DFT results

With HSE06 (relaxed in HSE06), we obtain for N on O's site in amorphous In-Ga-Zn oxide (In:Ga:Zn = 2:1:1) (at an O site originally bonded to In at 2.10 Å, In at 2.17 Å, In at 2.19 Å, In at 2.38 Å) (remark: a learned potential made the glass; not checked against measurements, and a related check on crystals missed; one site in one model) an energy of the oxygen vacancy filling reaction with half a molecule of N2 (defect charge 0 unfilled and -1 filled, Fermi level at the conduction band minimum, negative if favoured) of -0.01 eV and an energy of the oxygen vacancy filling reaction with half a molecule of N2 (defect charge +2 unfilled and -1 filled, Fermi level at the conduction band minimum, negative if favoured) of -0.79 eV.
Calculations on aqueous Si–N cleavage of the Si(NH2)2(OH)-NHSiH3 cluster model of SiN_x with water as the reactant and H2SO4 as the promoter (microsolvated by 3 additional H2O, c(preassociated etchant) = 1 mol/L, associative path) with PBE0-D3(BJ)/SMD//B3LYP-D4 (remark: this method missed its lab check) yield a G(reactant complex) − G(separated reactants) at 25 °C of -36.1 kJ mol⁻¹, a Gibbs free energy of the first transition state (Si-O bond formation) relative to the separated reactants at 25 °C of -21.3 kJ mol⁻¹, a G_rel of the 1st intermediate (adduct, T = 25 °C, referenced to separated reactants) of -56.4 kJ mol⁻¹, a second-intermediate free energy referenced to the free reactants (adduct, 25 °C) of -82.1 kJ mol⁻¹, a ΔG‡ for H transfer via TS3 measured from the separated reactants at 25 °C of -64.4 kJ mol⁻¹ and a ΔG(separated reactants → adduct IM3) at 25 °C of -70.7 kJ mol⁻¹.